Calculated properties

Compound	Space group	System	Functional	Remark	Electron work function [eV]
MgY2Ag(110)	P4/mmm, No. 123	slab thickness = 7.8 Å	DFT-HSE06	-	3.49
TiAsS4	P2/m, No. 10	nanosheet, thickness 1 layer	rev-vdW-DF2	-	6.30
Pd6Ag2B(111)	Fm-3m, No. 225	slab thickness = 9.3 Å	r2SCAN+SOC	-	4.81
SrMgGa4(11-20)	P6/mmm, No. 191	slab thickness = 9.1 Å	DFT-PBEsol	-	3.69
SrAg2Bi2	P4/nmm	(100) surface, 4.7 Å film	DFT (LDA)	-	3.57
Hf3C2N(10-10)	P-3m1, No. 164	slab thickness = 5.6 Å	vdW-DF3-opt2	-	4.52
ZrNi2Si(10-10)	P6_3/mmc, No. 194	slab thickness = 3.4 Å	r2SCAN+rVV10	-	3.58
BeHfSi(11-20)	P6_3/mmc, No. 194	slab thickness = 3.7 Å	DFT (LDA)	-	4.48
Mg5Ni	P4/mmm	(110) surface, 4.4 Å film	MVS	-	3.42
Y2Pt4InGa	P-3m1	(10-10) surface, 7.7 Å film	DFT-r2SCAN	-	3.83
Mg5Sc4(100)	I4/mmm, No. 139	slab thickness = 9.4 Å	DFT-PBEsol	-	3.48
Fe2Pt3(010)	Fdd2, No. 43	slab thickness = 9.7 Å	BLYP	doubtful: the cells may differ in a second way, such as a distortion that only some of them made, so their differences needn't come from the stated change	4.02